Calculated properties

r²SCAN+rVV10 run on Cu2CdSnTe3Se in Cm finished: lattice thermal conductivity κa at room temperature from r2SCAN BTE calculations = 4.54 W m⁻¹ K⁻¹, lattice thermal conductivity along the b axis at room temperature (BTE, r2SCAN) = 4.42 W m⁻¹ K⁻¹, lattice thermal conductivity along the c axis at room temperature (BTE, r2SCAN) = 3.96 W m⁻¹ K⁻¹, Λ50 at room temperature (phonon BTE, r2SCAN) = 100.9 nm, isotope-pure κph at room temperature, averaged over directions (BTE, r2SCAN) = 4.26 W m⁻¹ K⁻¹, r2SCAN+rVV10 four-phonon scattering fraction for heat-carrying modes at room temperature = 15.9 %